Co4B3 (space group C2/c), neutral Co-on-B antisite (9-fold site), 42-atom cell, B-rich by DFT-HSE06 (remark: doubtful: it includes the strain energy of another functional's geometry) -> formation energy 2.93 eV
VTi₆Sb₂ (space group P6̄2m), Pb atom occupying a Sb lattice site (Pb_Sb), site fraction 1/6 by optB88-vdW -> density of states within about 0.4 eV of the Fermi level 1.085 states/eV per atom
YCa₂SrSe₄ (space group P2/m), neutral Sr-site vacancy (VSr), 32-atom supercell, elemental reference states by DFT-r2SCAN -> formation energy 1.76 eV
Zr2TiIn (space group P4/mmm), neutral In vacancy, 32-atom cell, from the pure elements by DFT-PBEsol -> formation energy 3.55 eV
V4C2Si (space group Cmcm), neutral Si vacancy, 42-atom cell by DFT-PBEsol -> density of states within about 0.4 eV of the Fermi level 0.614 states/eV per atom
(112̄0)-oriented Mo₃TaC₂N₂ surface (space group P6̄m2), 4.3 Å thin film by r2SCAN+SOC -> work function 4.08 eV
A15 AuNb₃, Lu atom occupying a Nb lattice site (LuNb), site fraction 1/24 by SOGGA11 (remark: doubtful: it includes the strain energy of another functional's geometry) -> substitution energy 0.21 eV
VMnCoSi (space group F-43m), Ti substituting for V, 1 in 8 by PET-OMat-S (machine-learned potential) -> substitution energy -0.77 eV